Calculated properties

With HSE06, we obtain for Tl2BaCa(PO4)2 (P-3m1) a net spin moment of 0.00 μB per atom.
With r2SCAN+rVV10, we obtain for BaMn2Sb2 (I4/mmm) a net spin moment of 0.00 μB per atom.
Calculations on LaMgCo4 (P63mc) with r2SCAN yield a net spin moment of 0.95 μB per atom.
With r2SCAN, we obtain for ScZrTaB6 (P-6m2) a net spin moment of 0.00 μB per atom.
Calculations on LaHBr (R-3m) with vdW-DF3-opt2 yield a net spin moment of 0.00 μB per atom.
With PBE, we obtain for BiScF6 (Fm-3m) a net spin moment of 0.00 μB per atom.
Calculations on MgZn2-type ZrOs2 with r2SCAN yield a net spin moment of 0.00 μB per atom.
Calculations on NaTlTe2 (I-42d) with r2SCAN yield a net spin moment of 0.00 μB per atom.